r2SCAN+rVV10 gives CuPtCl₄ (space group C2/c) an electron mass (at 2° from c) of 3.9 m_e, an electron mass (along b) of 16 m_e and an electron mass (at 2° from the normal to the bc plane) of 22 m_e.
r2SCAN+rVV10 gives Ba₄BiAsCl₂ (space group P2/m) an electron mass (along a) of 0.43 m_e, an electron mass (along b) of 0.49 m_e and an electron mass (normal to the ab plane) of 0.50 m_e.
r2SCAN+rVV10 predicts that C₉H₁₉O₅P (space group P1̄) has an electron mass (at 10° from [11−1]) of 0.75 m_e, an electron mass (at 8° from [1−10]) of 1.3 m_e and an electron mass (at 12° from [111]) of 1.3 m_e.
r2SCAN+U predicts that MgVP₂O₇ (space group C2) has an electron mass (at 5° from [10−1]) of 0.47 m_e, an electron mass (along b) of 0.64 m_e and an electron mass (at 25° from the normal to the ab plane) of 0.73 m_e.
r2SCAN+rVV10 predicts that CsKCaBr₄ (space group I4mm) has an electron mass (in the ab plane) of 0.40 m_e and an electron mass (along c) of 0.42 m_e.
r²SCAN predicts that HgCd2O2Cl2 (space group C2/m) has an electron mass (at 6° from a) of 0.24 m_e, an electron mass (along b) of 0.42 m_e and an electron mass (at 6° from the normal to the ab plane) of 0.44 m_e.
r²SCAN predicts that YGaO3 (space group C2/c) has an electron mass (at 4° from a) of 0.43 m_e and an electron mass (across that direction) of 0.44 m_e.
r2SCAN+rVV10 gives KNa4GeAs3 (space group Pnma) an electron mass (along a) of 0.49 m_e, an electron mass (along c) of 0.51 m_e and an electron mass (along b) of 0.63 m_e.
r2SCAN+U gives Magnéli phase V₄O₇ an electron mass (at 14° from c) of 1.8 m_e, an electron mass (at 20° from a) of 2.8 m_e and an electron mass (at 23° from the normal to the ac plane) of 18 m_e.
r2SCAN+rVV10 gives C20H20N2NiO10 (space group P-1) an electron mass (at 10° from a) of 2.7 m_e, an electron mass (at 17° from the normal to the ac plane) of 9.5 m_e and an electron mass (at 23° from [1−11]) of 32 m_e.
r²SCAN predicts that NbP₂O₇ (space group P2₁) has an electron mass (at 12° from a) of 1.5 m_e, an electron mass (along b) of 8.9 m_e and an electron mass (at 12° from the normal to the ab plane) of 19 m_e.
r2SCAN+rVV10 gives Tl₂ZrBr₆ (space group R3̄) an electron mass (in the ab plane) of 2.1 m_e and an electron mass (along c) of 1.7 m_e.